DFT results

Pt₃Zn₅ (Cmmm) by r²SCAN => 5d-projected local density of states at the Fermi level per eV per platinum atom 0.16, 3d-projected local density of states at the Fermi level per eV per zinc atom 0.006
VAgGa (P4/nmm) by r²SCAN => 3d-projected local density of states at the Fermi level per eV per vanadium atom 1.02, 4d-projected local density of states at the Fermi level per eV per silver atom 0.035, 4s-projected local density of states at the Fermi level per eV per gallium atom 0.034, 4p-projected local density of states at the Fermi level per eV per gallium atom 0.17